First-principles data

When Mg2SiGeN4 in Pc is calculated with optB88-vdW (remark: doubtful: it includes the strain energy of another functional's geometry), the enthalpy of mixing ΔH_mix from the Pna21 end members MgSiN2 and MgGeN2 is 3.500 meV per atom. We ran HSEsol on Mg4Si3GeN8 in P1 (remark: doubtful: it includes the strain energy of another functional's geometry) and found that its enthalpy of mixing ΔH_mix from the Pna21 end members MgSiN2 and MgGeN2 is 3.354 meV per atom.